DFT results

Task: estimate the hybrid DFT (HSE06) result for MgMn2Hg2Te5 (Cm) (no spin).
Answer: calculated Eg 0.0 eV

Task: estimate the SevenNet-l3i5 (machine-learned potential) result for Tl3SeO4F (I4/mcm) (remark: without LO-TO splitting).
Answer: top zone-centre optical mode 782 cm-1

Q: What does DFT-PBEsol give for Al6NiPtTi4 (Imm2) (+1% equibiaxial strain in (001), other strain components zero)?
A: The average DOS within approximately ±0.4 eV of the Fermi level is 0.723 states/eV per atom, the energy relative to the unstrained structure is 2.910 meV atom⁻¹ and the mean in-plane stress σ∥ (positive = tensile) is 2.979 GPa.

Task: estimate the OFR2 result for PbSr2H8 (C2/m).
Answer: electron band mass 0.68 m_0